Simulation summary

Q: What does RPBE ΔSCF on r2SCAN+rVV10 geometries give for a surface Pd atom (bonded to 9 Pd, and to Cl and Mo of the adsorbate; 0.1 Å above the adsorbate-free surface's top heavy atom) beside the adsorbed product of the step MoO2Cl2 → MoO2Cl* + Cl* on bare Pd(111) (coverage 0.95 per nm²) (remark: its lab check passed, but had no case like this; the product may have lower forms)?
A: The Pd 3d5/2 core-electron binding energy (CEBE) from EF on a scale anchored to one measured line is 335.22 eV and the EB(Pd 3d5/2) − EB(substrate Pd 3d5/2) is 0.13 eV.